Computed values

Crystal, Case, Functional, Remark, Maximum depth d_max of He below the topmost host atom (negative above it) [Å], Distance of closest approach between the projectile and any F atom [Å], Distance of closest approach between the projectile and any Si atom [Å], Maximum E_recoil over all Si atoms of the slab [eV], Maximum E_recoil over all F atoms of the slab [eV]
"initially bare Si(100), with buckled dimers (p(2×2)), after adding 13.5 F per nm²", "one impact of a neutral 25 eV He atom, incident along the normal, on a line that passes 0.72 Å from F 1.0 Å above the top and 1.81 Å from Si 0.2 Å below the top, slab at 0 K", r²SCAN molecular dynamics, "one trajectory, not a mean", 1.20, 0.96, 1.26, 2.56, 7.00